Computed values

h-ScRuSi(10-10), 17.8 Å thick layer; r2SCAN+SOC (remark: doubtful: it includes the strain energy of another functional's geometry); γ_surf: 2.31 J m⁻²
Y3PtZn3Si2(10-10) (space group P-62m), 17.6 Å thick layer; r2SCAN+D3(BJ)-ATM; γ_surf: 1.63 J m⁻²